Calculated properties

AgLa2Ni2 (space group No. 127) by DFT-PBEsol → ΔE_f -0.29 eV atom⁻¹
Sb6Sc5Zr (space group No. 12) by PET-MAD-S 1.6 (machine-learned potential) → ΔE_f -1.07 eV atom⁻¹
bismuth diselenide (space group No. 12) by r²SCAN+D3(BJ) → ΔE_f -0.35 eV atom⁻¹
Ti4VGe3 (space group I4/mcm) by DFT-HSE06 (remark: doubtful: it includes the strain energy of another functional's geometry) → ΔE_f -0.72 eV atom⁻¹